Calculated properties

## Al2O3 (amorphous, 7.2 surface F per nm²), Al atom (bonded to 3 Cl, and to F of the surface) of intact adsorbed AlCl3, adsorbed at an areal density of 0.90/nm²
HSE06 ΔSCF on r2SCAN+rVV10 geometries results
remark: its lab check passed, but had no case like this; one small patch, and a learned potential made the glass; the surface is metastable, as it has a lower form; its calibration, in a metal, may not carry over; a bond of the surface opens
Al 2p3/2 core-electron binding energy (CEBE) from the adsorbate-free substrate's vacuum level on a scale anchored to one measured line: 81.72 eV

## pristine NiAl(110), surface Al atom (bonded to 6 Ni and 2 Al, and to N of the adsorbate; 0.2 Å above the adsorbate-free surface's top heavy atom) beside intact adsorbed aniline, adsorbed at an areal density of 1.08/nm²
PBEsol ΔSCF on r2SCAN+rVV10 geometries results
remark: its lab check passed, but had no case like this; its calibration, in a metal, may not carry over
BE(Al 2p3/2) relative to the Fermi edge with single-line experimental calibration: 72.76 eV